When a chromium-for-indium substitution in cubic In<sub>2</sub>O<sub>3</sub> (charge +1, spin 1, on the In site with 6 O at a mean 2.19 Å, about C2 symmetry, nucleus: In with 6 O at 2.16 to 2.30 Å, 3.35 Å from the atom with the most spin, mean of 2 alike) is calculated with PBEsol on HSE06 geometries (remark: the isotropic part lacks core polarization), the indium-115 isotropic HFC constant is 72.8 MHz and the anisotropic ¹¹⁵In hyperfine interaction constant b (A∥ = a + 2b) is 1.34 MHz.